r²SCAN predicts that YSeF (P4/nmm) has an electron effective mass of 0.40 m_e.
rVV10 predicts that Pt1 S6 Sn1 Ti1 (R3, No. 146) (pressure: 2 GPa) has a lowest optical phonon at the zone centre (negative if imaginary) of -33.33 cm⁻¹.
r²SCAN gives As1 C1 Mg1 Sc2 (P4/mmm, No. 123) a resistivity times mean free path, ρλ (along c) of 17.94 10⁻¹⁶ Ω m².
mTASK gives Bi1 Cd1 I1 S2 (C2/m, No. 12) a calculated band gap of 2.6 eV.
HSE predicts that Se4 W1 (P4/mcc, No. 124) has a formation energy of -0.1 eV/atom.
r²SCAN gives Nb2 Zn1 (P4/nmm, No. 129) a density of 8.171 g/cm³, a mean distance to the nearest neighbour of 2.787 Å, a lattice constant a of 3.394 Å, a lattice constant c of 8.861 Å and a mean distance from the Zn site to its 14 nearest neighbours of 2.975 Å.
GGA-PBEsol predicts that Cd6 S1 Te5 (I222, No. 23) has a density of 6.457 g/cm³, a mean distance to the nearest neighbour of 2.718 Å, a lattice constant a of 4.504 Å, a lattice constant b of 7.618 Å, a lattice constant c of 20.16 Å and a mean distance from Te to its 4 nearest neighbours of 2.832 Å.
GGA-PBEsol gives ordered Sn₀.₅Ge₀.₅Se₀.₅Te₀.₅ (P4mm, No. 99) a lattice constant a of 4.193 Å, a lattice constant c of 6.165 Å, a density of 6.096 g/cm³, a mean distance to the nearest neighbour of 2.771 Å, a shortest distance from Ge to its first shell of neighbours of 2.562 Å and a longest distance from Ge to its first shell of neighbours of 2.562 Å.
r²SCAN predicts that La2 Mg1 N1 Zn1 (P4/mmm, No. 123) (pressure: 3 GPa) has a volume of 22 Å³/atom.
GGA-PBEsol predicts that Ir1 Pt10 Rh1 (I4/mmm, No. 139) (biaxial ε_∥ = +3%, (001) plane) has a density of states within about 0.4 eV of the Fermi level of 1.488 states/eV per atom, an energy relative to the unstrained cell of 23.59 meV/atom and a mean in-plane stress, positive in tension of 7.552 GPa.
GGA-PBEsol predicts that Sc3Ir3Rh3Al2Ga (Imm2) has a volume of 15 Å³/atom.
rVV10 predicts that Pt1 S1 Se3 Ti1 (Pm, No. 6) has a volume of 22 Å³/atom.
r2SCAN+SOC gives Ta5Ru3 (P4/mmm) (remark: doubtful: the average over energy may be far from the value at the Fermi level itself, and can even change the other way) a density of states within about 0.2 eV of the Fermi level of 1.056 states/eV per atom.
r2SCAN+rVV10 predicts that ordered Hg₀.₂₅Zn₀.₇₅Se (R3m, No. 160) has a calculated band gap of 0.6 eV.
r2SCANh gives Ca1 Te6 Zn5 (P3m1, No. 156) a calculated smallest direct gap of 2.169 eV.
GGA-PBEsol predicts that Ag1 Cu3 Ni2 (P6/mmm, No. 191) has a bulk modulus of 155 GPa.